Calculated properties

HSE06 hybrid DFT predicts that RbNbO3 (C2/m) has a calculated band gap of 4.45 eV.